Relaxed structures from a DFT study of Re on Cd's site in Mg3CdTe4 (P-43m)

They can include metastable forms and reference structures, such as a clean host or a free molecule. Learned potentials proposed many of the starting structures, and made any amorphous part.

A periodic cell (Cd5Mg18ReTe24, charge +1, net moment 2 μB), relaxed in DD-RSH-CAM:
48
Lattice="6.4584 -6.4584 6.4584 6.4584 -6.4584 -6.4584 6.4584 12.9167 0" pbc="T T T"
Te 8.044 -5.009 -5.002
Te 11.331 5.037 -4.99
Te 11.272 -1.656 -4.841
Te 8.118 1.673 -4.841
Mg 9.75 -6.526 -3.268
Mg 6.468 -3.284 -3.32
Mg 9.697 0.01 -3.256
Mg 12.919 3.306 -3.32
Mg 9.635 6.553 -3.257
Te 8.094 -8.081 -1.676
Te 4.843 -4.815 -1.67
Te 11.255 -4.83 -1.669
Te 8.116 -1.698 -1.717
Te 11.279 1.715 -1.714
Te 8.136 4.847 -1.666
Te 14.484 -1.607 -1.637
Te 4.913 1.624 -1.632
Te 1.669 -1.526 -1.467
Te 17.734 1.545 -1.45
Mg 16.106 -3.191 -0.059
Mg 3.285 3.209 -0.063
Cd 6.471 -6.449 -0.005
Cd 12.92 -6.426 -0.012
Mg 9.686 -3.232 -0.002
Cd 6.544 -0.055 -0.014
Cd 12.857 0.07 -0.016
Mg 9.709 3.252 0
Cd 6.477 6.442 -0.006
Mg 3.332 -3.258 0.054
Mg 16.061 3.28 0.053
Te 11.282 -8.091 1.628
Te 11.272 -1.618 1.623
Te 8.123 1.638 1.625
Te 8.113 8.115 1.633
Te 8.114 -4.842 1.658
Te 4.928 -1.698 1.675
Te 14.464 1.721 1.673
Te 11.28 4.867 1.658
Mg 9.76 -6.415 3.241
Mg 12.939 -3.193 3.205
Mg 9.699 0.012 3.239
Mg 6.452 3.211 3.204
Mg 9.64 6.441 3.247
Mg 6.507 -3.303 3.322
Mg 12.884 3.322 3.319
Te 8.113 -1.638 4.847
Te 11.284 1.658 4.853
Re 6.467 -6.459 6.388

A periodic cell (Cd5Mg18ReTe24, charge +1, net moment 4 μB), relaxed in DD-RSH-CAM:
48
Lattice="6.4584 -6.4584 6.4584 6.4584 -6.4584 -6.4584 6.4584 12.9167 0" pbc="T T T"
Te 11.284 4.861 -5.054
Te 8.104 -4.834 -5.049
Te 11.312 -1.611 -4.828
Te 8.08 1.633 -4.829
Mg 9.702 -6.483 -3.314
Mg 6.47 -3.236 -3.316
Mg 12.922 3.259 -3.319
Mg 9.689 6.508 -3.312
Mg 9.696 0.011 -3.246
Te 8.071 -8.059 -1.709
Te 4.866 -4.838 -1.705
Te 11.239 -4.833 -1.689
Te 8.125 -1.692 -1.692
Te 11.27 1.714 -1.694
Te 8.154 4.853 -1.69
Te 14.494 -1.613 -1.633
Te 4.9 1.63 -1.628
Te 11.286 -11.272 -1.408
Te 1.646 -1.627 -1.414
Mg 16.054 -3.289 -0.09
Mg 3.339 3.307 -0.087
Cd 6.47 -6.45 0
Cd 12.884 -6.436 -0.017
Mg 9.688 -3.254 0.005
Cd 6.533 -0.047 -0.011
Cd 12.862 0.062 -0.017
Mg 9.706 3.274 0.004
Cd 6.514 6.454 -0.014
Mg 9.581 -9.573 0.064
Mg 3.353 -3.321 0.061
Te 11.276 -1.632 1.614
Te 8.118 1.653 1.615
Te 11.245 -8.055 1.665
Te 8.1 -4.847 1.681
Te 4.899 -1.686 1.665
Te 14.491 1.705 1.661
Te 11.294 4.866 1.68
Te 8.149 8.079 1.666
Mg 12.936 -3.198 3.209
Mg 9.698 0.01 3.201
Mg 6.454 3.217 3.207
Mg 9.7 -6.428 3.311
Mg 6.512 -3.256 3.311
Mg 12.882 3.274 3.31
Mg 9.694 6.447 3.308
Te 8.11 -1.597 4.829
Te 11.287 1.615 4.832
Re 6.468 -6.447 6.442

A periodic cell (Cd5Mg18ReTe24, net moment 1 μB), relaxed in DD-RSH-CAM:
48
Lattice="6.4584 -6.4584 6.4584 6.4584 -6.4584 -6.4584 6.4584 12.9167 0" pbc="T T T"
Te 7.97 -4.951 -4.981
Te 11.4 5.002 -4.987
Te 11.271 -1.654 -4.843
Te 8.12 1.674 -4.844
Mg 9.657 -6.463 -3.302
Mg 6.464 -3.271 -3.307
Mg 9.697 0.012 -3.253
Mg 12.916 3.305 -3.317
Mg 9.725 6.496 -3.294
Te 8.093 -8.08 -1.659
Te 4.843 -4.817 -1.652
Te 11.246 -4.83 -1.675
Te 8.108 -1.673 -1.693
Te 11.288 1.696 -1.695
Te 8.146 4.848 -1.674
Te 14.532 -1.63 -1.638
Te 4.864 1.648 -1.631
Te 1.664 -1.624 -1.523
Te 17.75 1.612 -1.472
Mg 9.65 -9.634 0.038
Cd 6.47 -6.45 0.003
Cd 12.916 -6.428 -0.017
Mg 3.288 -3.265 0.041
Mg 9.683 -3.235 0
Mg 16.18 -3.167 -0.004
Cd 6.495 -0.037 -0.02
Cd 12.903 0.05 -0.026
Mg 3.211 3.19 -0.005
Mg 9.711 3.255 0
Cd 6.482 6.444 -0.011
Te 11.281 -8.059 1.646
Te 11.283 -1.62 1.617
Te 8.111 1.64 1.618
Te 8.101 -4.822 1.671
Te 4.87 -1.661 1.665
Te 14.519 1.681 1.655
Te 11.288 4.848 1.67
Te 8.112 8.084 1.654
Mg 12.937 -3.203 3.215
Mg 9.699 0.012 3.229
Mg 6.454 3.222 3.214
Mg 9.701 -6.449 3.275
Mg 6.46 -3.263 3.307
Mg 12.92 3.27 3.292
Mg 9.702 6.48 3.287
Te 8.111 -1.626 4.834
Te 11.282 1.644 4.842
Re 6.495 -6.471 6.32

A periodic cell (Cd5Mg18ReTe24, net moment 5 μB), relaxed in DD-RSH-CAM with forces of up to 0.10 eV/Å left:
48
Lattice="6.4584 -6.4584 6.4584 6.4584 -6.4584 -6.4584 6.4584 12.9167 0" pbc="T T T"
Te 8.084 -4.845 -4.868
Te 11.306 4.87 -4.869
Te 11.288 -1.632 -4.833
Te 8.103 1.655 -4.834
Mg 9.686 -6.461 -3.259
Mg 6.468 -3.237 -3.265
Mg 12.919 3.262 -3.266
Mg 9.704 6.488 -3.259
Mg 9.696 0.012 -3.248
Te 8.097 -8.084 -1.651
Te 11.27 -4.821 -1.657
Te 8.112 -1.649 -1.667
Te 11.28 1.67 -1.665
Te 8.124 4.842 -1.659
Te 11.278 -11.27 -1.613
Te 4.841 -4.815 -1.648
Te 1.665 -1.637 -1.623
Te 14.544 -1.631 -1.642
Te 4.851 1.649 -1.637
Mg 9.675 -9.657 0.013
Cd 6.471 -6.451 0.005
Cd 12.921 -6.437 -0.016
Mg 3.262 -3.242 0.016
Mg 9.689 -3.231 -0.002
Mg 16.152 -3.205 -0.007
Cd 6.49 -0.016 -0.017
Cd 12.905 0.03 -0.022
Mg 3.241 3.227 -0.007
Mg 9.703 3.253 -0.002
Cd 6.477 6.456 -0.012
Te 11.289 -8.077 1.632
Te 4.849 -1.639 1.639
Te 11.281 -1.625 1.625
Te 8.112 1.646 1.625
Te 14.54 1.66 1.634
Te 8.103 8.1 1.637
Te 8.105 -4.817 1.654
Te 11.285 4.84 1.654
Mg 9.71 -6.444 3.243
Mg 12.931 -3.207 3.218
Mg 9.698 0.011 3.225
Mg 6.459 3.227 3.216
Mg 9.686 6.47 3.247
Mg 6.47 -3.231 3.255
Mg 12.916 3.247 3.25
Te 8.112 -1.627 4.823
Te 11.283 1.646 4.828
Re 6.479 -6.458 6.383

A periodic cell (Cd5Mg18ReTe24, charge +2, net moment 3 μB), relaxed in DD-RSH-CAM:
48
Lattice="6.4584 -6.4584 6.4584 6.4584 -6.4584 -6.4584 6.4584 12.9167 0" pbc="T T T"
Te 8.009 -5.033 -5.008
Te 11.341 5.046 -4.997
Te 11.26 -1.674 -4.825
Te 8.108 1.674 -4.826
Mg 6.41 -3.243 -3.278
Mg 9.685 0.001 -3.258
Mg 12.952 3.247 -3.28
Mg 9.765 -6.553 -3.226
Mg 9.596 6.561 -3.217
Te 4.834 -4.831 -1.662
Te 11.239 -4.822 -1.666
Te 8.108 -1.705 -1.714
Te 11.265 1.704 -1.711
Te 8.13 4.82 -1.662
Te 14.538 4.831 -1.669
Te 14.476 -1.61 -1.617
Te 4.9 1.607 -1.613
Te 1.669 -1.536 -1.427
Te 17.713 1.538 -1.407
Mg 16.076 -3.239 -0.088
Mg 3.297 3.24 -0.091
Cd 6.459 -6.46 0.005
Cd 12.908 -6.401 -0.007
Mg 9.677 -3.231 0.005
Cd 6.55 -0.058 -0.002
Cd 12.826 0.052 -0.005
Mg 9.695 3.231 0.007
Cd 6.468 6.399 0.001
Mg 3.347 -3.309 0.096
Mg 16.023 3.312 0.099
Te 11.266 -8.074 1.633
Te 11.256 -1.628 1.636
Te 8.116 1.629 1.638
Te 8.107 8.08 1.638
Te 8.093 -4.847 1.655
Te 4.912 -1.704 1.681
Te 14.454 1.705 1.679
Te 11.278 4.85 1.657
Mg 9.759 -6.381 3.225
Mg 12.916 -3.204 3.213
Mg 9.688 0.002 3.245
Mg 6.453 3.204 3.212
Mg 9.619 6.388 3.232
Mg 6.535 -3.274 3.301
Mg 12.835 3.273 3.3
Te 8.088 -1.628 4.864
Te 11.287 1.628 4.871
Re 12.915 6.448 6.373

A periodic cell (Cd5Mg18ReTe24, charge +2, net moment 3 μB), relaxed in HSE06:
48
Lattice="6.4584 -6.4584 6.4584 6.4584 -6.4584 -6.4584 6.4584 12.9167 0" pbc="T T T"
Te 8.006 -5.038 -5.014
Te 11.345 5.051 -5.003
Te 11.266 -1.671 -4.83
Te 8.102 1.671 -4.83
Mg 6.412 -3.242 -3.279
Mg 9.685 0.001 -3.26
Mg 12.951 3.246 -3.28
Mg 9.765 -6.553 -3.224
Mg 9.596 6.56 -3.215
Te 4.839 -4.833 -1.659
Te 11.244 -4.825 -1.66
Te 8.105 -1.699 -1.71
Te 11.267 1.697 -1.707
Te 8.124 4.823 -1.656
Te 14.533 4.832 -1.665
Te 14.47 -1.607 -1.611
Te 4.905 1.605 -1.607
Te 1.664 -1.534 -1.423
Te 17.718 1.537 -1.404
Mg 16.075 -3.24 -0.088
Mg 3.297 3.241 -0.092
Cd 6.459 -6.46 0.004
Cd 12.908 -6.401 -0.006
Mg 9.677 -3.23 0.005
Cd 6.55 -0.059 -0.001
Cd 12.826 0.053 -0.004
Mg 9.695 3.23 0.007
Cd 6.468 6.399 0.002
Mg 3.347 -3.309 0.096
Mg 16.022 3.312 0.099
Te 11.269 -8.069 1.629
Te 8.09 -4.851 1.649
Te 11.262 -1.625 1.631
Te 8.11 1.626 1.633
Te 8.105 8.075 1.635
Te 4.914 -1.7 1.679
Te 14.451 1.701 1.676
Te 11.281 4.854 1.651
Mg 9.759 -6.38 3.227
Mg 12.916 -3.204 3.213
Mg 9.688 0.002 3.243
Mg 6.454 3.204 3.213
Mg 9.619 6.386 3.233
Mg 6.537 -3.273 3.301
Mg 12.833 3.272 3.3
Te 8.086 -1.622 4.869
Te 11.29 1.622 4.875
Re 12.915 6.448 6.372
